crystal & symmetry & theory & DOS near EF (about ±0.4 eV) [states/eV per atom] \\
\hline
orthorhombic BaPt2Ag2Au intermetallic & Cccm & hybrid DFT (HSE06) & 0.239 \\